Computed values

Ca4Bi2O in I4/mmm, gap: own, wavelength: 365, period: 100, width: 30, height: 150; Meep, on r2SCAN with the gap of VASP's r2SCAN; polarization extinction ratio (PER) of the wire grid at 365 nm 30.7 dB; wire grid polarizer transmission (365 nm) 65 %